r²SCAN+rVV10 gives Gd,Ge-codoped polar orthorhombic (Pca2_1) Hf0.5Zr0.5O2 with Gd on 12.5% and Ge on 6.25% of the cation sites and compensating vacancies on 3.12% of the O sites (relaxed lattice parameters and positions (zero stress), one Hf13Zr13Gd4Ge2O62 SQS, no configurational averaging) an effective coordination number of Ge of 4.4, a mean bond length of germanium atoms of 1.824 Å, an effective coordination number of O of 3.1 and a mean bond length of oxygen atoms of 2.104 Å.
r²SCAN+rVV10 gives Ge-doped m-Hf0.5Zr0.5O2 (space group P21/c), 6.25 cat.% Ge, with uncompensated O vacancies at 3.12% of O sites (relaxed lattice parameters and positions (zero stress), one Hf15Zr15Ge2O62 SQS, no configurational averaging) an effective coordination number of Ge of 3.0, a mean bond length of germanium atoms of 1.969 Å, an effective coordination number of Hf of 6.6, a mean bond length of hafnium atoms of 2.123 Å, an effective coordination number of Zr of 6.6 and a mean bond length of zirconium atoms of 2.132 Å.
r²SCAN+rVV10 gives TiO2 (anatase, 8 f.u. cell, 6 Ge in place of Ti) (SG C2/m, 1 SQS cell, unstressed) (remark: not checked against measurements) an effective coordination number of Ge of 6, a maximum germanium offset with respect to its site in the ideal structure of 0.04 Å and a maximum oxygen offset with respect to its site in the ideal structure of 0.07 Å.
r²SCAN+rVV10 gives P21/c Hf0.5Zr0.5O2 with 6.25% of the cations replaced by Ge (epitaxially strained to the (111) plane of the polar phase at 0% biaxial strain, in its own lowest-energy orientation, single Hf15Zr15Ge2O64 SQS) (remark: the monoclinic phase is strongly distorted) an effective coordination number of Ge of 5.5, a mean bond length of germanium atoms of 1.921 Å, an effective coordination number of Hf of 6.2, a mean bond length of hafnium atoms of 2.117 Å, an effective coordination number of Zr of 6.1 and a mean bond length of zirconium atoms of 2.120 Å.
r²SCAN+rVV10 predicts that antipolar orthorhombic ZrO2 (space group Pbca) with substitutional germanium at 6.25% of cation sites and charge-uncompensated vacancies at 3.12% of O sites (relaxed lattice parameters and positions (zero stress), one Zr30Ge2O62 SQS, no configurational averaging) has an effective coordination number of Ge of 3.1, a mean bond length of germanium atoms of 1.991 Å, an effective coordination number of Zr of 6.7, a mean bond length of zirconium atoms of 2.143 Å, an effective coordination number of O of 3.3 and a mean bond length of oxygen atoms of 2.136 Å.
r²SCAN+rVV10 predicts that tetragonal (P42/nmc) Hf0.5Zr0.5O2 with Ge on 3.12% of the cation sites and uncompensated vacancies on 1.56% of the O sites (stress-free, one quasi-random Zr16Hf15GeO63 cell) (remark: the tetragonal cell is distorted, and is tetragonal only on average; the atoms moved further after the cell was relaxed, which leaves some stress) has an effective coordination number of Ge of 3.0, a mean bond length of germanium atoms of 1.926 Å, an effective coordination number of Hf of 6.5, a mean bond length of hafnium atoms of 2.124 Å, an effective coordination number of Zr of 6.6 and a mean bond length of zirconium atoms of 2.147 Å.
r²SCAN+rVV10 gives monoclinic ZrO2 (P21/c) alloyed with Ge and Ti at 3.12% and 3.12% of the metal sites, respectively (relaxed lattice parameters and positions (zero stress), one Zr30GeTiO64 SQS, no configurational averaging) an effective coordination number of Ge of 5.6, a mean bond length of germanium atoms of 1.926 Å, an effective coordination number of Zr of 6.6, a mean bond length of zirconium atoms of 2.137 Å, an effective coordination number of Ti of 5.3 and a mean bond length of titanium atoms of 1.989 Å.
r²SCAN+rVV10 predicts that antipolar orthorhombic (Pbca) Hf0.5Zr0.5O2 with Y on 12.5% of the cation sites, Ge on 6.25% of the cation sites and compensating vacancies on 3.12% of the O sites (stress-free, one quasi-random Hf13Zr13Y4Ge2O62 cell) has an effective coordination number of Ge of 4.9, a mean bond length of germanium atoms of 1.861 Å, an effective coordination number of O of 3.2 and a mean bond length of oxygen atoms of 2.109 Å.